Computed values

compound  space group  case  theory  remark  density of states within about 0.4 eV of the Fermi level [states/eV per atom]
Al₆BiGa₂P₆Sb  Cm  at p = 1 GPa  rSCAN  doubtful: the average over energy may be far from the value at the Fermi level itself, and can even change the other way  0.080